DFT results

* NiSi (nickel monosilicide) (Pnma), MnP-type structure, axes b < a < c, in hydrostatic tension: RPBE (remark: not well converged with the k-mesh, so an early peak may not be real; past the first instability in r2SCAN) hydrostatic tensile stress (at 8% mean linear strain) 20.6 GPa, hydrostatic tensile stress (at 10% mean linear strain) 21.9 GPa, hydrostatic tensile stress (at 11% mean linear strain) 22.2 GPa, hydrostatic tensile stress (at 12% mean linear strain) 22.0 GPa, hydrostatic tensile stress (at 12.5% mean linear strain) 21.7 GPa, hydrostatic tensile stress (at 13% mean linear strain) 21.0 GPa